Computed values

Al2MnSe2S2 (C2, #5)
functional: r²SCAN
hydrostatic pressure coefficient of the energy gap: -35.0 meV/GPa
calculated hydrostatic deformation potential of the gap (dE_g/dlnV): 1.48 eV
calculated dE_g^dir/d ln V: 2.75 eV
logarithmic volume derivative of the magnetic moment: 0.04
B: 42.3 GPa

C12H9InO6 (Pmc2_1, #26)
functional: r2SCAN+rVV10
b-axis hole mass m_h,b: 1.1 m0
c-axis hole effective mass: 2.2 m0